## ordered In₀.₂₅Ga₀.₃₇₅Al₀.₃₇₅N in R3m
GGA-PBEsol results
shear modulus (Hill average): 144.8 GPa
Young's modulus (Hill average): 358.0 GPa
elastic constant C11: 448.5 GPa
elastic constant C12: 135.0 GPa